Computed values

Compound	Case	Method	Remark	Result
InGaZnO$_4$ (amorphous)	O atom (bonded to 2 In and 1 Ga; 2.61 Å from the defect) at interstitial H (charge -1; as H on metal; nearest metals Ga at 1.6 Å, In at 2.1 Å, In at 2.7 Å, Zn at 3.3 Å and In at 3.4 Å)	HSE06 on r2SCAN geometries	such values missed their lab check; a learned potential made the glass; usually not the lowest form at this charge	¹⁷O quadrupolar coupling constant C_Q 4.32 MHz
amorphous 2:1:1 indium-gallium-zinc oxide	O atom (bonded to 1 In, 1 Ga and 1 Zn at 1.83 to 2.14 Å), undefected host, quenched structure no. 5	r2SCAN with semicore states	such values missed their lab check; a learned potential made the glass	¹⁷O quadrupolar coupling constant C_Q 6.48 MHz
amorphous 3:2:1 indium-gallium-zinc oxide	O atom (bonded to 2 Ga and 1 Zn; 3.29 Å from the defect) at interstitial H (charge -1; as a hydroxyl; nearest metals Zn at 2.6 Å, Ga at 2.6 Å, In at 2.8 Å, Ga at 2.9 Å and Zn at 3.3 Å)	LAK on r2SCAN geometries	such values missed their lab check; a learned potential made the glass; metals trap two of the electrons, and in HSE06 such forms are almost never as stable as charge +1; includes a lasting rearrangement of the glass	¹⁷O quadrupolar coupling constant C_Q -4.02 MHz
amorphous In-Zn-O with In:Zn = 1:1	O atom (bonded to 2 In and 1 Zn; to 3 In and 1 Zn without the defect; 3.74 Å from the defect) at interstitial H (charge -1; as a hydroxyl; nearest metals Zn at 2.3 Å, In at 2.5 Å, In at 2.6 Å, In at 2.8 Å and In at 2.8 Å)	r²SCAN	such values missed their lab check; a learned potential made the glass; metals trap two of the electrons, and in HSE06 such forms are almost never as stable as charge +1; includes a lasting rearrangement of the glass	¹⁷O quadrupolar coupling constant C_Q 1.79 MHz; asymmetry parameter η of the electric field gradient tensor 0.35
Ga$_2$O$_3$ (amorphous)	O atom (bonded to 3 Ga at 1.82 to 2.00 Å), undefected host, quenched structure no. 3	r²SCAN	such values missed their lab check; a learned potential made the glass	¹⁷O quadrupolar coupling constant C_Q 5.98 MHz; asymmetry parameter η of the electric field gradient tensor 0.30
amorphous In-Ga-Zn oxide (In:Ga:Zn = 1:2:1)	O atom (bonded to 2 Ga and 1 Zn; 2.94 Å from the defect) at an O vacancy holding one H (charge +1; as H on metal; the missing O was bonded to 3 Ga; nearest metals Ga at 1.7 Å, Ga at 2.7 Å, Zn at 3.2 Å, Ga at 3.3 Å and Zn at 3.5 Å)	LAK on r2SCAN geometries	such values missed their lab check; a learned potential made the glass	¹⁷O quadrupolar coupling constant C_Q -4.83 MHz
amorphous 2:2:1 indium-gallium-zinc oxide	O atom (bonded to 1 In, 1 Ga and 1 Zn at 1.85 to 2.01 Å), undefected host, quenched structure no. 7	r²SCAN	such values missed their lab check; a learned potential made the glass	¹⁷O quadrupolar coupling constant C_Q 4.93 MHz; asymmetry parameter η of the electric field gradient tensor 0.34
amorphous In-Ga-Zn oxide (In:Ga:Zn = 4:1:1)	O atom (bonded to 4 In; 3.39 Å from the defect) at an O vacancy holding one H (charge +1; as H on metal; the missing O was bonded to 1 In and 2 Ga; nearest metals Ga at 1.8 Å, In at 2.3 Å, Ga at 2.7 Å, In at 3.6 Å and In at 3.6 Å)	r²SCAN	such values missed their lab check; a learned potential made the glass	¹⁷O quadrupolar coupling constant C_Q -3.40 MHz; asymmetry parameter η of the electric field gradient tensor 0.70